Calculated properties

| Crystal | System | Method | Remark | Result |
|---|---|---|---|---|
| bare TiN(100) | reaction [C8H18O3P]* + Ru(tmm)(CO)3 → [C8H18O3P]Ru(tmm)(CO)2* + CO (Ru(tmm)(CO)3 = tricarbonyl(trimethylenemethane)ruthenium) at a full inhibitor layer of octylphosphonic acid (bound by OctPO3H2 → PC8H18O3* + ½ H2; 5.0 per nm²), 1.78 nm² cell, gas at 10 Pa | transition-state theory on optB88-vdW//r2SCAN+rVV10 | not checked against measurements; from a constrained structure, not a true saddle; with estimated vibrations | Arrhenius parameter E<sub>a</sub> for the rate constant from the adsorbed state at 250 °C 4.41 eV; log10(k/s⁻¹) from the adsorbed state at 250 °C -31.2; log10 of the reactive sticking probability at 250 °C -44.6 |
| bare Cu(111) surface | reaction Ru(tmm)(CO)3 → Ru(tmm)(CO)2* + CO* (Ru(tmm)(CO)3 = tricarbonyl(trimethylenemethane)ruthenium) at a full inhibitor layer of imidazole (bound by imidazole → C3H3N2* + ½ H2; 6.1 per nm²), 1.48 nm² periodic slab, gas held at 10 Pa | transition-state theory on r2SCAN+rVV10 | not checked against measurements; a higher saddle may lie on the way; a surface atom is drawn up, over an unknown barrier; from a constrained structure, not a true saddle; with estimated vibrations | Arrhenius parameter E<sub>a</sub> for the rate constant from the adsorbed state at 250 °C 2.74 eV; log10 of the prefactor of the reaction from the adsorbed state in s⁻¹ at 250 °C 12.6; log10(k/s⁻¹) from the adsorbed state at 250 °C -13.8; lg(r<sub>f</sub> / s⁻¹) per site, reverse reaction excluded, T = 250 °C -23.9 |
| amorphous SiO2 with 4.1 OH per nm² | reaction C10H23Si* + H2O → C10H24OSi + H* at a full inhibitor layer of (dimethylamino)dimethyl(octyl)silane (bound by SiMe2(nOct)(NMe2) + H* → SiC10H23* + C2H7N; 2.8 per nm²), 1.45 nm² cell, gas at 10 Pa | transition-state theory on r2SCAN+rVV10 | this method missed its lab check on layers' densities and losses; one patch of a glass that a learned potential made; the reference surface relaxed to a lower form; the slab has a lower form | Arrhenius parameter E<sub>a</sub> for the rate constant from the adsorbed state at 250 °C 1.11 eV; log10 of the prefactor of the reaction from the adsorbed state in s⁻¹ at 250 °C 9.9; log10(k/s⁻¹) from the adsorbed state at 250 °C -0.7; log k<sub>b</sub> (base 10, backward reaction, s⁻¹) at 250 °C 1.9; E<sub>a</sub>,des of the gaseous product at 250 °C (Arrhenius) 1.16 eV; log₁₀ of the Arrhenius prefactor for desorption of the gaseous reaction product, in s⁻¹, at 250 °C 19.5 |
| bare amorphous HfO<sub>2</sub> surface | reaction Ru(dmbd)(CO)3 → Ru(dmbd)(CO)2* + CO (Ru(dmbd)(CO)3 = tricarbonyl(2,3-dimethylbutadiene)ruthenium), 1.19 nm² periodic slab, gas held at 10 Pa | transition-state theory on optB88-vdW//r2SCAN+rVV10 | r2SCAN+rVV10 missed its lab check on sticking probabilities; a lower path may exist; one patch of a glass that a learned potential made | Arrhenius parameter E<sub>a</sub> for the rate constant from the adsorbed state at 250 °C 1.24 eV; log10(k/s⁻¹) from the adsorbed state at 250 °C 0.2; log k<sub>b</sub> (base 10, backward reaction, s⁻¹) at 250 °C 9.8; log10 of the reactive sticking probability at 250 °C -7.1 |
| bare W(110) surface | reaction SiH2(NEt2)2 → SiH(NEt2)2* + H* (SiH2(NEt2)2 = bis(diethylamino)silane) at a full inhibitor layer of butanethiol (bound by BuSH → C4H9S* + ½ H2; 6.1 per nm²), less one molecule per cell,, 1.48 nm² periodic slab, gas held at 10 Pa | transition-state theory on rev-vdW-DF2//r2SCAN+rVV10 | not checked against measurements; from a constrained structure, not a true saddle; the inhibitors move aside, over an unknown barrier; the reference layer relaxed to a lower form; the top may be a constrained point on the way into the layer; with estimated vibrations | Arrhenius parameter E<sub>a</sub> for the rate constant from the adsorbed state at 250 °C 3.64 eV; log10(k/s⁻¹) from the adsorbed state at 250 °C -23.2; log10 of the reactive sticking probability at 250 °C -37.8 |